| compound | space group | functional | result |
|---|---|---|---|
| GdCoGe₃ | Cmmm | PET-OMat-S (machine-learned potential) | compression modulus 88 GPa |
| ZrTa₂Ti₃Sn₃ | Amm2 | BEEF-vdW | average volume per atom 19.8 Å³ per atom |
| MgAl2GeN4 | I-42m | r2SCAN | average volume per atom 11.0 Å³ per atom |
| ScMn₃S₄ | R3̄m | r2SCAN | average volume per atom 17.4 Å³ per atom |